First-principles data

Calculations on Hf(OiPr)4 adsorbed on amorphous HfO2 with 6.7 OH per nm² (coverage 0.42 per nm², intact) with r2SCAN+rVV10 (remark: not checked against measurements; one small patch, and a learned potential made the glass; counts from the monomer, though the vapour can be largely dimers) yield an E_slab+ads − E_slab − E_ads,free of -3.41 eV.
Calculations on Ti(CH3CH(CH3)O)4 adsorbed on Si-terminated C54-TiSi2(111) precovered with 17.6 Ti per nm² (1.82 nm² cell) with rev-vdW-DF2 (remark: this method missed its lab check on clean surfaces; an adsorbed state may be short-lived) yield a chemisorption or physisorption energy (negative if bound) of -5.37 eV and a coverage-induced change in adsorption energy from the clean surface (positive if weaker) of -3.54 eV.
With RPBE-D3//r2SCAN+rVV10, we obtain for SiH(NMe2)3 adsorbed on Ge(100)-(2×1), with one H on each dimer atom (coverage 0.78 per nm², intact) (remark: not checked against measurements) an E_slab+ads − E_slab − E_ads,free of -0.55 eV.
With vdW-DF2, we obtain for AlMe3 adsorbed on bare Ni(111) (coverage 1.20 per nm², intact) (remark: the same calculation in r2SCAN+rVV10 missed its lab check; counts from the monomer, though the vapour can be largely dimers; at best metastable, as a reacted form is lower in r2SCAN+rVV10) an E_slab+ads − E_slab − E_ads,free of -0.57 eV.
Calculations on Al(hfac)I2 adsorbed on Al-terminated θ-CuAl2(001) (hfac: hexafluoroacetylacetonate) with rev-vdW-DF2 (remark: this method missed its lab check; an adsorbate has partly split; some starts fell apart, so it may be short-lived) yield a chemisorption or physisorption energy (negative if bound) of -3.00 eV and a formation energy (against Al(s), HI(g), H2O(g), CH4(g), HF(g) and H2(g)) of 3.11 eV.
Calculations on HNMe2 adsorbed on Si(111), with one H on each top Si atom (coverage 0.87 per nm², intact) with RPA@PBEsol//r2SCAN+rVV10 (remark: not checked against measurements) yield an E_slab+ads − E_slab − E_ads,free of -0.19 eV.
Calculations on SF6 on 4H-polytype SiC(0001) whose top Si atoms each carry one OH (coverage 1.02 per nm², intact) with r2SCAN+rVV10 (remark: not checked against measurements; an idealized termination) yield an E_slab+ads − E_slab − E_ads,free of -0.24 eV.
With ωB97M-V//r2SCAN+rVV10, we obtain for MoOCl4 on am-Al2O3 with a surface OH concentration of 7.2×10¹⁴ cm⁻² (coverage 0.90 per nm², intact) (remark: not checked against measurements; one small patch, and a learned potential made the glass; the surface is metastable, as it has a lower form) an E_slab+ads − E_slab − E_ads,free of -1.65 eV.
With optB88-vdW//rev-vdW-DF2, we obtain for CH3OH adsorbed on the Al/Ni-terminated NiAl(110) surface (remark: the same calculation in rev-vdW-DF2 missed its lab check) a chemisorption or physisorption energy (negative if bound) of -0.75 eV and an E_f [CH4(g)/H2O(g)/H2(g) reference] of 0.40 eV.
Calculations on O2-adsorbed slab of hydroxylated β-Ga2O3(010) with 5.8 terminal OH and 5.8 bridging OH per nm² (coverage 0.73 per nm², intact) with HSE06-D3//r2SCAN+rVV10 (remark: not checked against measurements) yield an E_slab+ads − E_slab − E_ads,free of -0.12 eV.
Calculations on N2H4 on TiN(111) with θ(O) = 1 ML in the next N lattice positions and θ(H) = 1/3 ML on top of the O (coverage 1.08 per nm², intact) with r2SCAN+rVV10 (remark: not checked against measurements; an idealized termination; at best metastable, as a reacted form is lower in r2SCAN+rVV10) yield an E_slab+ads − E_slab − E_ads,free of -0.89 eV.
Calculations on AlMe2Cl adsorbed on amorphous Si3N4 with 4.3 NH2 and 4.3 NH per nm² (coverage 0.86 per nm², intact) with CCSD(T)-corrected RPA+rSE//r2SCAN+rVV10 (remark: not checked against measurements; one small patch, and a learned potential made the glass; counts from the monomer, though the vapour can be largely dimers; the surface is metastable, as it has a lower form) yield an E_slab+ads − E_slab − E_ads,free of -1.91 eV.
With HSE06-D3//r2SCAN+rVV10, we obtain for HI/α-quartz SiO2(0001), geminal silanol density 9.7 nm⁻² (coverage 0.70 per nm², intact) (remark: the same calculation in r2SCAN+rVV10 missed its lab check) an E_slab+ads − E_slab − E_ads,free of -0.28 eV.
Calculations on SiMe3(NHSiMe3) adsorbed on bare RuAl(110) (coverage 1.00 per nm², intact) with rev-vdW-DF2 (remark: the same calculation in r2SCAN+rVV10 missed its lab check; at best metastable, as a reacted form is lower in r2SCAN+rVV10) yield an E_slab+ads − E_slab − E_ads,free of -1.02 eV.
Calculations on CHCCCH adsorbed on Mo(110) with RPBE//rev-vdW-DF2 (remark: the same calculation in rev-vdW-DF2 missed its lab check) yield a chemisorption or physisorption energy (negative if bound) of -4.56 eV and a formation energy relative to CH4(g) and H2(g) of 4.45 eV.
With optB88-vdW//rev-vdW-DF2, we obtain for surface-bound C2H2 on (001)-oriented, Mo/N-terminated beta-phase Mo2N (remark: the same calculation in rev-vdW-DF2 missed its lab check) a chemisorption or physisorption energy (negative if bound) of -2.66 eV and a formation energy relative to CH4(g) and H2(g) of 1.77 eV.
With r2SCAN+rVV10//rev-vdW-DF2, we obtain for NO adsorbed on Si-terminated CoSi2(111) precovered with 2.7 O per nm² (1.12 nm² cell) (remark: the same calculation in rev-vdW-DF2 missed its lab check on clean surfaces; the surface itself rearranges) a chemisorption or physisorption energy (negative if bound) of -2.34 eV and a coverage-induced change in adsorption energy from the clean surface (positive if weaker) of -0.65 eV.
Calculations on N2H4 adsorbate on the (110) face of chlorinated rutile TiO2, 2.6 terminal Cl/nm² and 2.6 bridging Cl/nm² (coverage 0.87 per nm², intact) with r2SCAN+rVV10 (remark: not checked against measurements; depends on the slab's thickness) yield an E_slab+ads − E_slab − E_ads,free of -2.27 eV.
With RPBE, we obtain for GaMe adsorbed on bare Cu(111) (coverage 1.14 per nm², intact) (remark: the same calculation in r2SCAN+rVV10 missed its lab check) an E_slab+ads − E_slab − E_ads,free of -1.81 eV.
Calculations on adsorbed cyclo-CH2CH2CH2CHCH on the (110) surface of tungsten with r2SCAN+rVV10//rev-vdW-DF2 (remark: the same calculation in rev-vdW-DF2 missed its lab check) yield a chemisorption or physisorption energy (negative if bound) of -2.31 eV and a formation energy relative to CH4(g) and H2(g) of 3.11 eV.
With rev-vdW-DF2, we obtain for SiH2/Co(0001), clean surface (coverage 1.19 per nm², intact) (remark: the same calculation in r2SCAN+rVV10 missed its lab check) an E_slab+ads − E_slab − E_ads,free of -3.83 eV.
Calculations on Mo((CH3)3CN)2(N(CH3)2)2 adsorbed on Si-terminated tetragonal MoSi2(112) with rev-vdW-DF2 (remark: this method missed its lab check) yield a chemisorption or physisorption energy (negative if bound) of -3.08 eV and a formation energy ΔE_f with respect to solid molybdenum and gaseous CH4, NH3 and H2 of 7.44 eV.
Calculations on HfCl4/Ta(110), clean surface (coverage 0.81 per nm², intact) with vdW-DF2 (remark: the same calculation in r2SCAN+rVV10 missed its lab check; partly dissociated, with a bond stretched by over 18%) yield an E_slab+ads − E_slab − E_ads,free of -1.59 eV.
Calculations on H2S adsorbed on fluorinated bixbyite Y2O3(111), with 3.1 bridging F per nm² (coverage 0.52 per nm², intact) with ωB97M-V//r2SCAN+rVV10 (remark: not checked against measurements; at best metastable, as a reacted form is lower in r2SCAN+rVV10) yield an E_slab+ads − E_slab − E_ads,free of -0.65 eV.
Calculations on Hf(MeCp)2Me(OMe) adsorbed on Ru(0001), with a full layer of H in fcc hollows (coverage 0.63 per nm², intact) with vdW-DF2 (remark: not checked against measurements) yield an E_slab+ads − E_slab − E_ads,free of -0.67 eV.
With r2SCAN+rVV10, we obtain for MeOH adsorbed on bare Cu2O(111) (coverage 0.81 per nm², intact) an E_slab+ads − E_slab − E_ads,free of -1.21 eV.
Calculations on RhF5/Rh(111) with optB88-vdW//rev-vdW-DF2 (remark: the same calculation in rev-vdW-DF2 missed its lab check) yield a chemisorption or physisorption energy (negative if bound) of -4.84 eV and a formation energy referenced to solid Rh and gas-phase HF and H2 of 1.42 eV.
Calculations on Al(CH3CH(CH2)CH3)2(CH3CH(CH3)O) adsorbed on Al-terminated Al3Ti(110) with RPBE//rev-vdW-DF2 (remark: the same calculation in rev-vdW-DF2 missed its lab check; some starts fell apart, so it may be short-lived) yield a chemisorption or physisorption energy (negative if bound) of -0.31 eV and a formation energy ΔE_f with respect to solid aluminum and gaseous CH4, H2O and H2 of 8.05 eV.
With r2SCAN+rVV10//rev-vdW-DF2, we obtain for adsorbed O2 on Si-terminated Mo5Si3(110) (remark: the same calculation in rev-vdW-DF2 missed its lab check; some starts fell apart, so it may be short-lived) a chemisorption or physisorption energy (negative if bound) of -2.76 eV and a formation energy relative to H2O(g) and H2(g) of 2.20 eV.
Calculations on H2O adsorbed on the clean GaAs(110) surface (coverage 0.74 per nm², intact) with HSE06-D3//r2SCAN+rVV10 (remark: the same calculation in r2SCAN+rVV10 missed its lab check) yield an E_slab+ads − E_slab − E_ads,free of -0.92 eV.
With vdW-DF2, we obtain for TMSCl adsorbed on the clean Pt(111) surface (coverage 0.94 per nm², intact) (remark: the same calculation in r2SCAN+rVV10 missed its lab check; at best metastable, as a reacted form is lower in r2SCAN+rVV10) an E_slab+ads − E_slab − E_ads,free of -0.51 eV.
With rev-vdW-DF2//r2SCAN+rVV10, we obtain for SF6 adsorbed on Si0.5Ge0.5(100)-(2×1), with one Cl on each dimer atom (coverage 0.82 per nm², intact) (remark: not checked against measurements; one random arrangement of the alloy) an E_slab+ads − E_slab − E_ads,free of -0.14 eV.